Calculated properties

monoclinic Tl₂GeSe₂S (C2/m, No. 12) was studied in r2SCAN+rVV10, where its hole effective mass along the b axis equals 0.35 m₀, its hole effective mass at 19° from [101] equals 1.2 m₀ and its [101̄] hole mass equals 1.7 m₀. Within r2SCAN, monoclinic Ta₂Ti₄C₃P₃ (C2/c, No. 15) is found to have an average Ti Bader charge of 1.62 e, an average Ta Bader charge of 1.75 e, an average C Bader charge of -1.98 e and an average P Bader charge of -1.35 e. monoclinic CuSc₂As (P2₁/m, No. 11) was studied in r2SCAN, where its DOS at the Fermi level equals 0.76 per eV per atom. Within r2SCAN, tetragonal BiSnPd₂Sr (P4/nmm, No. 129) is found to have a Sr 4d projected DOS at the Fermi level (states/eV per Sr atom) of 0.47, a Pd 4d projected DOS at the Fermi level (states/eV per Pd atom) of 0.33, a Sn 5s projected DOS at the Fermi level (states/eV per Sn atom) of 0.096, a Sn 5p projected DOS at the Fermi level (states/eV per Sn atom) of 0.41, a Bi 6s projected DOS at the Fermi level (states/eV per Bi atom) of 0.037 and a Bi 6p projected DOS at the Fermi level (states/eV per Bi atom) of 0.71. Ba3CaTe4 (Cmmm) was studied in r2SCAN+rVV10, where its average Bader volume of Ba equals 29.2 Å³, its average Bader volume of Ca equals 16.3 Å³ and its average Bader volume of Te equals 54.8 Å³. monoclinic C₄H₆CuN₈ (P2₁/c, No. 14) was studied in r2SCAN+rVV10, where its calculated energy band gap equals 1.78 eV. Within r2SCAN+U+rVV10, ZnCr2F12 (P-1) is found to have a hole effective mass at 9° from [101] of 8.2 m₀ and a hole effective mass at 16° from [110] of 23 m₀. Within r2SCAN, orthorhombic Ti₂Ge (Pnma, No. 62) is found to have an average Ti Bader charge of 0.87 e and an average Ge Bader charge of -1.74 e.